Q: What does rev-vdW-DF2 give for the reaction MoO2(NH3)* → MoO2* + NH3* on Mo/N-terminated β-Mo2N(001)?
A: The Mo-N distance in the transition state (breaking bond) is 2.67 Å, the magnitude of the transition state's imaginary frequency (rigid slab) is 163 cm-1, the net Bader charge on the adsorbate in the transition state is -0.88 e and the zero-point correction to the forward barrier is -0.05 eV.

Task: estimate the rev-vdW-DF2 result for the reaction Mo((CH3)3CN)2(N(CH3)2)2* → Mo((CH3)3CN)2(N(CH3)2)* + N(CH3)2* on Mo(110) precovered with 9.1 NH per nm² (1.75 nm² cell) (remark: the layer rearranges into a higher form than its reference, and a lower one may exist).
Answer: Mo-N distance in the transition state (breaking bond) 2.67 Å, magnitude of the transition state's imaginary frequency (rigid slab) 55 cm-1, net Bader charge on the adsorbate in the transition state -1.27 e and zero-point correction to the forward barrier 0.12 eV